Calculated properties

reactant complex of the gas-phase ligand exchange Rh(EtCp)(cod) + AlH3 → RhH(cod) + AlH2(EtCp), singlet; cod: 1,5-cyclooctadiene by ωB97X-D3(BJ) -> interatomic distance R(Rh-C) for the bond cleaved during the reaction 2.18 angstrom, MBO(Rh–C) for the bond broken during the reaction 1.98, interatomic distance R(Al-H) for the bond cleaved during the reaction 1.61 angstrom, MBO(Al–H) for the bond broken during the reaction 0.92, Rh-H internuclear distance for the bond formed in going from reactants to products 3.43 angstrom, MBO of the Rh–H bond that forms in the reaction 0.04
the transition state of the gas-phase protolysis Rh(CH2CHCHCH2)Cp + PH3 → Rh(CH2CHCHCH2)(PH2) + CpH, singlet path by ωB97X-D3(BJ) -> Rh-C distance (breaking bond) 2.25 angstrom, order of the breaking rhodium-carbon bond from Mayer analysis 0.78, H-P distance (breaking bond) 1.71 angstrom, order of the breaking hydrogen-phosphorus bond from Mayer analysis 0.46, Rh···P separation in the nascent bond 2.25 angstrom, Mayer's bond order for the nascent rhodium-phosphorus bond 0.86